Calculated properties

| Compound | Case | Method | Remark | Result |
|---|---|---|---|---|
| bare α-Al2O3(1-102) | O atom (in C2H3O2; bonded to C, and to Al of the surface; accepting an H bond from O; one of 2 alike) of reacted acetic acid (split into C2H3O2 (on Al) and H (on O)), coverage 0.82 per nm² | r2SCAN+rVV10 | other products may be lower | internuclear distance of the oxygen-carbon bond 1.28 Å; r(O_ads–Al_surf) 1.89 Å; H···acceptor distance of the hydrogen bond accepted from O 2.07 Å; height z (z = 0 at the top heavy atom of the adsorbate-free surface) 1.5 Å |
| Ge(100)-(2×1), with one Br on each dimer atom | etch step (*Ge)2GeBr2 + Br(g) → (*Ge)GeBr3 + *Ge• (Br• breaking the Ge-Ge back bond; once the site has reacted with 1 Br2), 1.28 nm² cell | RPBE//r2SCAN+rVV10 | not checked against measurements; includes the strain of a crowded layer; one ligand starts as a bridge to another atom; without the halogen atom's spin-orbit coupling | E_ads of the reactant prior to reaction (more negative = stronger binding) -0.20 eV |
| (001)Si/Al2O3 structure | Si atom (bonded to 1 O at 1.63 Å and 3 Si at 2.35 to 2.43 Å; 3.5 Å from the defect's centre; 0.7 Å into the Si from the interface) at an O vacancy with added 2 H (charge +2; 1.0 Å into the amorphous Al2O3 from the interface) in a stack | PBEsol ΔSCF on HSE06 geometries | atoms' shifts narrowly missed their lab check; one small model of the interface; includes a wider rearrangement of the stack; the passivant doesn't stay bonded at the defect; the frozen core made Si's shifts 12% too large in test molecules | silicon 2p core-electron binding energy relative to its average inside the Si with the defect absent 0.74 eV; initial-state component of the Si 2p binding-energy shift, referenced to the average peak position inside the pristine silicon 0.48 eV; final-state relaxation part of the Si 2p chemical shift vs. the average line inside defect-free silicon 0.26 eV |
| bare (110) face of InAs | W atom (in F5W; bonded to 5 F, and to As of the surface) of the adsorbed product of the step WF6 → WF5* + F*, adsorbed at an areal density of 0.64/nm² | r2SCAN on r2SCAN+rVV10 geometries | the product may have lower forms | Bader charge on W in the ground state 2.93 e |